Computed values

compound	theory	remark	breaking Pt-C bond distance at the TS [angstrom]	ν‡ (magnitude of the imaginary frequency, fixed slab) [1/cm]	q_Bader(ads) at the TS [e]	change in forward activation energy on including zero-point energy [eV]
the reaction Pt(CH3)2(Cp)* → Pt(CH3)2* + (Cp)* on Si-terminated PtSi(011) (axes b < a < c)	rev-vdW-DF2	the barrier may be far too high, as the path may not begin at the reactant's lowest pose	2.46	64	-1.27	-0.07